DFT results

Crystal & Space group & Method & Result \\
\hline
tetragonal F$_{10}$IrRb$_{4}$ & I4/m, no. 87 & r²SCAN & mean Bader charge (Rb) 0.92 e; mean Bader charge (Ir) 2.57 e; mean Bader charge (F) -0.62 e \\
RbTlHfSe3 & No. 11 & r²SCAN+rVV10 & mean Bader charge (Rb) 0.79 e; mean Bader charge (Tl) 0.50 e; mean Bader charge (Hf) 2.10 e; mean Bader charge (Se) -1.13 e \\
tetragonal AgCuHf$_{4}$ & P4/mmm, no. 123 & r²SCAN & mean Bader charge (Cu) -1.24 e; mean Bader charge (Ag) -1.16 e \\
triclinic C$_{8}$H$_{13}$CuN$_{5}$O$_{7}$ & P$\bar{1}$, no. 2 & r²SCAN+rVV10 & mean Bader charge (Cu) 1.26 e; mean Bader charge (C) 0.96 e; mean Bader charge (O) -1.25 e; mean Bader charge (N) -1.12 e; mean Bader charge (H) 0.42 e \\
MnAu5Sb & P4/mmm & r²SCAN & mean Bader charge (Mn) 1.11 e; mean Bader charge (Au) -0.34 e; mean Bader charge (Sb) 0.59 e \\
KYGeCl6 & P-31c & r²SCAN+rVV10 & mean Bader charge (K) 0.88 e; mean Bader charge (Y) 2.18 e; mean Bader charge (Ge) 1.20 e; mean Bader charge (Cl) -0.71 e \\
LaPdGa3 & Cmcm & r²SCAN & mean Bader charge (La) 1.52 e; mean Bader charge (Pd) -0.94 e; mean Bader charge (Ga) -0.20 e \\
C10H4ClNO2S2 & Pnma & r²SCAN+rVV10 & mean Bader charge (C) 0.24 e; mean Bader charge (H) 0.09 e; mean Bader charge (O) -1.15 e; mean Bader charge (N) -1.32 e; mean Bader charge (S) 0.73 e; mean Bader charge (Cl) -0.63 e \\
schafarzikite-type MnO$_{4}$Sb$_{2}$ & - & r²SCAN+U & mean Bader charge (Mn) 1.55 e; mean Bader charge (Sb) 1.89 e; mean Bader charge (O) -1.33 e \\
tetragonal Al$_{2}$Co$_{3}$Mg & P4/mmm, no. 123 & r²SCAN & mean Bader charge (Mg) 1.56 e; mean Bader charge (Co) -1.83 e; mean Bader charge (Al) 1.96 e \\
rhombohedral AuBiZn & R$\bar{3}$m, no. 166 & r²SCAN+rVV10 & mean Bader charge (Au) -0.86 e; mean Bader charge (Zn) 0.53 e; mean Bader charge (Bi) 0.33 e \\
YHf2Ir2 & I4/mmm & r²SCAN & mean Bader charge (Y) 1.76 e; mean Bader charge (Hf) 1.45 e; mean Bader charge (Ir) -2.33 e \\
SrTeS3 & P21/m & r²SCAN+rVV10 & mean Bader charge (Sr) 1.54 e; mean Bader charge (Te) 1.29 e; mean Bader charge (S) -0.94 e \\
tetragonal Ba$_{2}$O$_{6}$UY & I4/m, no. 87 & r²SCAN+U & mean Bader charge (Ba) 1.58 e; mean Bader charge (Y) 2.22 e; mean Bader charge (U) 2.77 e; mean Bader charge (O) -1.36 e \\
Ti5Ga2C3 & R-3m & r²SCAN & mean Bader charge (Ti) 1.58 e; mean Bader charge (Ga) -0.95 e; mean Bader charge (C) -2.00 e \\
monoclinic P$_{2}$Pd$_{7}$Sn$_{2}$Sr & C2/m, no. 12 & r²SCAN & mean Bader charge (Sr) 1.46 e; mean Bader charge (Pd) -0.33 e; mean Bader charge (Sn) 0.66 e; mean Bader charge (P) -0.25 e \\
MgSn(SO4)3 & R3c & r²SCAN & mean Bader charge (Mg) 1.81 e; mean Bader charge (Sn) 2.80 e; mean Bader charge (S) 4.15 e; mean Bader charge (O) -1.42 e \\
orthorhombic CoScSi$_{2}$ & Cmcm, no. 63 & r²SCAN & mean Bader charge (Sc) 1.53 e; mean Bader charge (Co) -0.94 e; mean Bader charge (Si) -0.29 e \\
Bi(HSeO3)(SeO3) & No. 36 & r²SCAN+rVV10 & mean Bader charge (Bi) 2.05 e; mean Bader charge (H) 0.58 e; mean Bader charge (Se) 2.11 e; mean Bader charge (O) -1.14 e \\
orthorhombic Al$_{6}$Ni & Cmcm, no. 63 & r²SCAN & mean Bader charge (Ni) -3.49 e; mean Bader charge (Al) 0.58 e \\
monoclinic C$_{10}$H$_{10}$Cl$_{2}$N$_{6}$O$_{2}$Zn & P2$_{1}$/m, no. 11 & r²SCAN+rVV10 & mean Bader charge (Zn) 1.18 e; mean Bader charge (C) 0.77 e; mean Bader charge (O) -1.25 e; mean Bader charge (N) -1.32 e; mean Bader charge (H) 0.29 e; mean Bader charge (Cl) -0.67 e \\
hexagonal PRhY & P$\bar{6}$m2, no. 187 & r²SCAN & mean Bader charge (Y) 1.84 e; mean Bader charge (Rh) -0.91 e; mean Bader charge (P) -0.93 e \\
tetragonal CaPd$_{2}$Sc$_{2}$ & P4/mbm, no. 127 & r²SCAN & mean Bader charge (Ca) 1.18 e; mean Bader charge (Sc) 1.48 e; mean Bader charge (Pd) -2.07 e \\
rhombohedral Co$_{4}$GaMn$_{2}$Si & R$\bar{3}$m, no. 166 & r²SCAN & mean Bader charge (Mn) 0.57 e; mean Bader charge (Co) -0.38 e; mean Bader charge (Ga) 0.21 e; mean Bader charge (Si) 0.17 e \\